First-principles data

PET-OMAD-S+D3(BJ) (machine-learned potential) predicts that AlY3O6 (R3) (at 9 GPa) has a volume of 12 Å³/atom.
r²SCAN predicts that anatase-type tin(IV) oxide (I4_1/amd) has a bulk modulus of 165 GPa. Experimentally, SnO2 (cassiterite (rutile structure), P42/mnm) has a bulk modulus of 212.3 GPa (298 K, adiabatic).
LMBJ gives Cd3BeS2Te2 (Pmm2) (remark: doubtful) a hole mass (harmonic mean over directions) of 0.418 m_e.
HSE06+D3 predicts that C4H12Si (Pnma) (at 2 GPa) has a calculated band gap of 7.7 eV.
HSE predicts that CrTi3CN (Amm2) (on the lattice of Ti3MoCN) has a calculated band gap of 0.0 eV.
PET-OMat-S (machine-learned potential) gives NiFe7 (Pmmm) a shear modulus (Hill average) of 71.13 GPa, a Young's modulus (Hill average) of 182.7 GPa, a Poisson's ratio (Hill average) of 0.284, a longitudinal speed of sound in a polycrystal of 5.393 km/s, a transverse speed of sound in a polycrystal of 2.962 km/s and an elastic Debye temperature of 435.4 K.
r²SCAN predicts that Sn2Cu3NiCo2 (Pm) has a calculated band gap of 0.0 eV.
GGA-PBEsol gives gallium monoarsenide (GaAs) (P6_3/mmc) (on the lattice of AlAs) a bulk modulus of 103 GPa. Experimentally, unstrained GaAs (F-43m) has a bulk modulus of 74.66 GPa (298 K, isothermal).